{"formula": "CeNa₃O₅Tl", "sg": "C2/m, no. 12", "xc": "r²SCAN", "density [g/cm³]": 5.95, "energy above competing phases [meV/atom]": 28, "cohesive energy [eV/atom]": 4.41}
{"formula": "LiTl4Cl5", "sg": "P4/m", "xc": "HSE06", "theoretical band gap [eV]": 3.4}
{"formula": "BrCl₅CrMn₂", "sg": "Pmn2₁, no. 31", "xc": "r2SCAN+U+rVV10", "volume [Å³/atom]": 23}
{"formula": "Ga₆Hg₃S₁₁", "sg": "P1, no. 1", "xc": "PBEsol", "theoretical least direct gap [eV]": 1.98}
{"formula": "Ir₂LaSiSn", "sg": "P4/nmm, no. 129", "xc": "r²SCAN", "formation energy [eV/atom]": -0.9}
{"formula": "NaSnF3", "sg": "P63mc", "xc": "HSE06+D3", "formation energy [eV/atom]": -2.5}
{"formula": "V5OF8", "sg": "Immm", "xc": "r2SCAN+U", "density [g/cm³]": 4.00, "energy above competing phases [meV/atom]": 59}
{"formula": "LiNi₃O₆", "sg": "R3, no. 146", "xc": "r2SCAN+U", "volume [Å³/atom]": 9}
{"formula": "As₂Fe₂Na", "sg": "I4/mmm, no. 139", "xc": "PBE", "density [g/cm³]": 5.24, "energy above competing phases [meV/atom]": 22, "cohesive energy [eV/atom]": 3.62, "states at Fermi level [per eV per atom]": 0.58}
{"formula": "Pd₂ReZr₆", "sg": "P6̄2m, no. 189", "xc": "PBEsol", "magnetic moment [μB/atom]": 0.0}
{"formula": "AmIn", "sg": "P4/mmm", "xc": "r²SCAN", "theoretical band gap [eV]": 0.0}
{"formula": "N₃PSi", "sg": "Cc, no. 9", "case": "compare: mixture", "xc": "RPBE against the same mixture", "energy in RPBE above the mixture of its competing phases [meV per atom]": 13}